DFT results

vdW-DF-C09 predicts that the LaScPt2Ge2 (10-10) surface [No. 164] (3.8-Å-thick slab) has a density of states within about 0.2 eV of the Fermi energy of 1.210 states/eV per atom.
DFT-PBEsol gives the (101) surface of CsSrBi [P4/nmm] (9.6 Å film) a surface energy per unit area of 0.30 J m⁻².
DFT (r2SCAN) gives the TiNb2Mo4Al (10-10) surface [No. 166] (6.5-Å-thick slab) a density of states within about 0.2 eV of the Fermi energy of 1.097 states/eV per atom.
DFT (r2SCAN) gives Li substituting for Mg (site 2 of 3) in Mg5Sb [Cmmm] (1 in 30) an a of 4.404 Å, a cell length b of 14.00 Å, a c-axis length of 4.374 Å, a mean dopant-site bond length (CN = 12) of 3.146 Å and a relative change in volume per atom of -0.410 %.
HSEsol gives a neutral V-on-Ti antisite in TiV5Sb2 [P-4m2] (32-atom cell) a density of states within about 0.4 eV of the Fermi energy of 0.573 states/eV per atom.
DFT (r2SCAN) gives a neutral In vacancy (V_In) (site 1 of 2) in ordered In0.5Al0.5N [No. 31] (supercell of 32 atoms) an average outward breathing displacement of the defect's nearest neighbours of 0.138 Å and a largest displacement magnitude among host-lattice atoms of 0.216 Å.
DFT (r2SCAN) predicts that F replacing O (F_O) (site 1 of 2) in Ir2CuO6 [No. 136] (on 1 of 24 sublattice sites) has an a of 4.474 Å, a c-axis length of 9.359 Å, a mean dopant-site bond length (CN = 3) of 2.076 Å and a relative change in volume per atom of 0.664 %.
DFT (LDA) gives Mg replacing Li (Mg_Li) in LiB6C [No. 38] (on 1 of 8 sublattice sites) (remark: doubtful) a net spin magnetic moment per cell of 0.000 μB and a maximum site-projected spin moment of 0.000 μB.